Compound; Space group; Case; Method; Remark; Calculated energy band gap [eV]; observed
tetragonal ordered Mg₀.₂₅Cd₀.₇₅S; I4̄2m, tetragonal; -; DFT-PBEsol; -; 1.55; -
tetragonal CuMo₈; I4/mmm, tetragonal; +1.5% uniaxial strain along [110]; DFT (LDA); -; 0.00; -
tetragonal Hg₃SnSe₂Te₂; P4/mmm, tetragonal; on the lattice of Pb3SnSe2Te2; hybrid DFT (HSE06); -; 0.00; -
tetragonal Ag₆PNbS₈; P4̄m2, tetragonal; -; hybrid DFT (HSE06); -; 2.54; -
tetragonal FeCo₈; I4/mmm, tetragonal; -; PBEsol+DMFT; -; 0.00; -
orthorhombic VFeAs₂; Pmc2₁, orthorhombic; spins up-up-down-down; TM; -; 0.00; -
orthorhombic Ge₇C; Pmm2, orthorhombic; +3% biaxial strain in the (010) plane; DFT (r2SCAN); -; 0.00; -
orthorhombic In₅Zn; Pmma, orthorhombic; on the lattice of Mg5Zn; hybrid DFT (HSE06); -; 0.00; -
In4PAsSb2; Aem2; at 0.5 GPa; hybrid DFT (HSE06); -; 0.39; -
cubic MgY; Pm3̄m, cubic; on the lattice of MgLa; TPSS; -; 0.00; -
trigonal Li₃AcBi₂; P3̄m1, trigonal; -; N12-SX; -; 0.30; -
Be2C3; Pnnm; -; MN12-L; -; 1.49; -
monoclinic Zr₂Au₄Zn₃; C2/m, monoclinic; -; hybrid DFT (HSE06); -; 0.00; -
Ga2Te3; Imm2; -; CAM-B3LYP; doubtful; 3.48; Ga2Te3 (sphalerite, F-43m): band gap = 1.35 eV (298 K)
monoclinic CBr₂OS; P2₁/c, monoclinic; on the lattice of CCl2OS; DD-r²SCANH+SOC; -; 4.23; -
monoclinic ordered GeSe₀.₂₅Te₀.₇₅; Cm, monoclinic; +1.8% shear strain between [010] and [001]; GW (G0W0@HSE06); -; 0.53; -
monoclinic Ba₆SSe₃Te₂; C2/m, monoclinic; -; DFT-PBEsol; -; 1.50; -
MgAuCl3; R-3; on the lattice of MgAgCl3; vdW-DF-cx; -; 2.53; -
orthorhombic Sc₂LiAgTe₄; Ima2, orthorhombic; -; r²SCANh; -; 1.11; -
monoclinic HfMnAu₆; C2/m, monoclinic; +1.2% uniaxial strain along [010]; PBEsol+DMFT; -; 0.00; -
tetragonal ordered TlLiSe₀.₅Te₀.₅; P4mm, tetragonal; -; WC; -; 0.71; -
cubic ZrRuFeSn; F4̄3m, cubic; on the lattice of ZrRuFeGe; hybrid DFT (HSE06); -; 1.28; -
orthorhombic ordered PbS₀.₂₅Se₀.₅Te₀.₂₅; Cmmm, orthorhombic; -; hybrid DFT (HSE06); -; 0.68; -
GeClI; Pnma; -; GW (G0W0@PBE); -; 3.56; -